Simulation summary

Ag1 Br6 In1 Sn2 (space group R3, #146) by HSE06 -> computed band gap 2.39 eV
C3H3IO2 (space group Cmce, #64) by HSE06 -> computed band gap 3.60 eV
CdSbAt (space group P21/m) by HSE06 -> computed band gap 0.73 eV
CH10BN3 (space group I4_1/amd, #141) by HSE06 -> computed band gap 6.81 eV
C12H23NO4 (space group Cc, #9) by HSE06 -> computed band gap 6.72 eV
Be2 O10 P3 Rb1 (space group C2/c, #15) by HSE06 -> computed band gap 7.60 eV
Al2 Mg1 Rh3 (space group P-3m1, #164) by r2SCAN -> computed band gap 0.00 eV
Na2Li2NpO4 (space group C2/m) by HSE06 -> computed band gap 3.11 eV
P3 Si1 Sn1 (space group Pnma, #62) by HSE06 -> computed band gap 0.00 eV
Cl5 O4 Re2 (space group P1, #1) by r2SCAN+rVV10 -> computed band gap 1.21 eV
S2 Sc4 Se1 Si1 (space group P2/m, #10) by HSE06 -> computed band gap 0.00 eV
Na3PaU2S6 (space group C2/m) by HSE06 -> computed band gap 0.00 eV
Na3P11 (space group Pbcn) by HSE06 -> computed band gap 2.58 eV
Ba4 Ir3 Mg1 O12 (space group R-3m, #166) by HSE06 -> computed band gap 0.53 eV
Tc(CO)3(OH)·H2O (space group I-4, #82) by HSE06 -> computed band gap 4.20 eV
RbY2AgSe4 (space group Cmcm) by HSE06 -> computed band gap 1.97 eV
Ce2 Pb1 Rb2 S6 (space group C2/m, #12) by HSE06 -> computed band gap 1.88 eV
H4 N2 Na1 Rb1 (space group Pnma, #62) by HSE06 -> computed band gap 3.55 eV
Ga1 O3 Si1 (space group P-31m, #162) by HSE06 -> computed band gap 5.44 eV
ScAm2TaO6 (space group P21/c) by HSE06 -> computed band gap 1.24 eV
RhPt2Ge4 (space group C2/m) by r2SCAN -> computed band gap 0.00 eV
phase II Na2SO4 by HSE06 -> computed band gap 7.19 eV
Ca1 Ga11 Pd1 (space group C2/m, #12) by r2SCAN -> computed band gap 0.00 eV
La4GeAs2Se (space group P2/m) by HSE06 -> computed band gap 0.00 eV